Calculated properties

BaTlBi (P3m1), temperature: 300, bands: hse06, carriers: holes, doping: 19
functional: perturbation theory (r²SCAN)
electronic relative permittivity ε$_{el}$ provided to AMSET: 19.8

Rb$_{2}$KAg$_{9}$Au$_{6}$ (10$\bar{1}$0) (P6/mmm)
functional: r²SCAN
surface formation energy: 0.68 J/m2

BaMn$_{2}$As$_{2}$ (I4/mmm)
functional: Boltzmann equation in r²SCAN
mode-averaged phonon linewidth normalized by frequency at 300 K with the r2SCAN meta-GGA: 1.2 %

YCuO$_{2}$ (P$\bar{6}$m2)
functional: r²SCAN+U
volume: 15.0 Å³ per atom

stannite-type Cu$_{2}$ZnGeTe$_{4}$ (102)
functional: r²SCAN
surface formation energy: 0.39 J/m2

Al2C (R-3m), (01-12) surface
functional: r²SCAN+D4
surface formation energy: 1.19 J/m2

wurtzite ZnTe
functional: HSEsol
enthalpy of formation: -0.58 eV/atom
expt.: ZnTe (zincblende, F-43m): formation enthalpy = -119.2 kJ/mol (298 K)

InSiPSe (P6$_{3}$mc)
functional: HSE06 with spin-orbit coupling where it matters, at 300 K
m*$_{DOS}$,e (HSE06): 2.27 m_e

2H-TaS$_{2}$ (P6$_{3}$/mmc)
functional: r²SCAN
polarised reflectance contrast ΔR at 633 nm: 10 points

AlOF (Cmcm)
functional: DD-r²SCANH
calculated electronic band gap: 9.77 eV

Sr$_{3}$Ca$_{3}$HfSn$_{5}$O$_{18}$ (P2$_{1}$/m)
functional: HSE
mass density: 6.27 g/cm3
formation energy with respect to competing phases: 74 meV atom⁻¹

YNiGa$_{2}$ (Cmcm)
functional: DFT-LDA
mass density: 7.38 g/cm3
formation energy with respect to competing phases: -18 meV atom⁻¹
density of states at the Fermi level: 0.41 per eV per atom